First-principles data

* TiNbMoRu (F-43m, no. 216): r²SCAN average DOS within approximately ±0.2 eV of the Fermi level 0.767 states/eV per atom, average band velocity magnitude at E_F 4.153 10⁵ m/s
* ZnY3N (Pm-3m, no. 221), in the MgY3N lattice: HSEsol average DOS within approximately ±0.2 eV of the Fermi level 0.699 states/eV per atom
* La2NiP2 (I4/mmm, no. 139), (100) plane strained biaxially by -1.5%: r²SCAN average DOS within approximately ±0.2 eV of the Fermi level 0.261 states/eV per atom, E(ε) − E(0) 4.558 meV per atom, mean in-plane stress σ_∥ (positive = tensile) -1.984 GPa
* V3Ag (Cmmm), on the lattice of Mo3Ag: GGA-PBEsol average DOS within approximately ±0.2 eV of the Fermi level 1.226 states/eV per atom, average band velocity magnitude at E_F 2.461 10⁵ m/s
* La4Cu3Ge (Pmm2, no. 25), +2.4% (001) biaxial strain, out-of-plane dimension fixed: LDA average DOS within approximately ±0.2 eV of the Fermi level 1.193 states/eV per atom
* WMoRu3Ir3 (Amm2, no. 38): HISS average DOS within approximately ±0.2 eV of the Fermi level 0.287 states/eV per atom
* Ni2AgGa2 (P-3m1, no. 164): PBEsol+SOC average DOS within approximately ±0.2 eV of the Fermi level 0.470 states/eV per atom
* YScPdPt (Amm2): rMS-RPBEl average DOS within approximately ±0.2 eV of the Fermi level 0.660 states/eV per atom, average band velocity magnitude at E_F 4.370 10⁵ m/s
* Ni2In (Fd-3m): r²SCAN average DOS within approximately ±0.2 eV of the Fermi level 1.199 states/eV per atom
* purple gold (AuAl2), (001) plane strained biaxially by +2.4%: r2SCAN-L average DOS within approximately ±0.2 eV of the Fermi level 0.311 states/eV per atom, average band velocity magnitude at E_F 10.42 10⁵ m/s, E(ε) − E(0) 7.094 meV per atom, mean in-plane stress σ_∥ (positive = tensile) 2.766 GPa
* HfZr3Ge2N2 (P3m1, no. 156), in the HfZr3Sn2N2 lattice: GGA-PBEsol average DOS within approximately ±0.2 eV of the Fermi level 0.415 states/eV per atom
* Ca2LuWO6 (C2/m): GGA-PBEsol average DOS within approximately ±0.2 eV of the Fermi level 0.425 states/eV per atom, G_VRH 70.47 GPa, Young's modulus (Voigt–Reuss–Hill average) 184.4 GPa, Poisson's ratio (Voigt–Reuss–Hill average) 0.308, polycrystalline longitudinal elastic wave velocity v_l 6.018 km s⁻¹, polycrystalline shear wave velocity 3.168 km s⁻¹
* Nb4AsP3 (C2, no. 5), (001) plane strained biaxially by -0.75%: GGA-PBEsol average DOS within approximately ±0.2 eV of the Fermi level 0.111 states/eV per atom, E(ε) − E(0) 2.545 meV per atom, mean in-plane stress σ_∥ (positive = tensile) -3.500 GPa
* Ta2Ti3C2N3 (P3m1): HSE average DOS within approximately ±0.2 eV of the Fermi level 0.332 states/eV per atom, near-E_F spin polarization 51.48 %, largest single-site spin moment (m_max) 0.601 μ_B
* Ag3H2F (Immm), at 1.5 GPa: TASK average DOS within approximately ±0.2 eV of the Fermi level 0.046 states/eV per atom
* Ca2IrRhN2 (Pmmm, no. 47), in the Sr2IrRhN2 lattice: GGA-PBEsol average DOS within approximately ±0.2 eV of the Fermi level 0.357 states/eV per atom
* nickel arsenide sulfide (NiAsS) (Pmn2_1, no. 31): r²SCAN average DOS within approximately ±0.2 eV of the Fermi level 0.594 states/eV per atom, unscreened plasma energy averaged over polarisation directions 4.015 eV, directionally averaged resistivity–mean free path product 12.50 10⁻¹⁶ Ω m²
* ZrRh2Zn (Fm-3m, no. 225), in the TiRh2Zn lattice: HSE average DOS within approximately ±0.2 eV of the Fermi level 0.112 states/eV per atom
* Sn3Ge4C (P3m1), +2% uniaxial strain along [0001], other dimensions held: revTPSS (remark: doubtful) average DOS within approximately ±0.2 eV of the Fermi level 0.151 states/eV per atom
* HfTi3Zn2 (P-3m1, no. 164), in the HfTi3Al2 lattice: r²SCAN average DOS within approximately ±0.2 eV of the Fermi level 0.633 states/eV per atom, near-E_F spin polarization -8.47 %, largest single-site spin moment (m_max) 1.130 μ_B
* Zr2AgCd (P4/mmm, no. 123), in the Zr2AgZn lattice: HSE (remark: doubtful) average DOS within approximately ±0.2 eV of the Fermi level 0.912 states/eV per atom
* YSc2 (R-3m): HSE average DOS within approximately ±0.2 eV of the Fermi level 1.508 states/eV per atom, average band velocity magnitude at E_F 2.321 10⁵ m/s
* MgScTi (P3m1), on the lattice of MgScZr: HSE12 average DOS within approximately ±0.2 eV of the Fermi level 0.631 states/eV per atom, average band velocity magnitude at E_F 2.827 10⁵ m/s
* Ni4AgAl5 (P4/mmm): OFR2 average DOS within approximately ±0.2 eV of the Fermi level 0.365 states/eV per atom